Computed values

Compound; Symmetry; Functional; Modulus of elasticity in shear [GPa]; Elastic modulus [GPa]; Poisson ratio; Density [g/cm^3]; Bulk modulus of elasticity [GPa]; Elastic anisotropy index Aᵁ
Sr₂FeH₆; Fm3̄m, No. 225; DFT (r2SCAN); 37.5; 91.6; 0.22; 3.88; 54.9; 0.16
Ni₃Zn₂In; P4/mmm, No. 123; DFT (r2SCAN); 35.5; 99.1; 0.39; 9.15; 156; 28
ScTiCu₄In₂; P4/mmm, No. 123; DFT (r2SCAN); 55.1; 143; 0.30; 7.74; 120; 1.8
CaYMo₂O₈; I4̄, No. 82; r2SCAN+U; 35.9; 97.2; 0.35; 4.92; 108; 2.9
NiTe6O13; R-3; r2SCAN+U; 35.0; 85.3; 0.22; 6.01; 50.5; 0.65
YWN₃; Pmc2₁, No. 26; DFT (r2SCAN); 80.3; 207; 0.29; 8.07; 150; 0.57
half-Heusler TmNiSb; -; DFT (r2SCAN); 67.7; 167; 0.23; 9.52; 104; 0.12
Ba₂IrZnN; P4/mmm, No. 123; r2SCAN+rVV10; 32.3; 83.4; 0.29; 7.28; 58.4; 3.9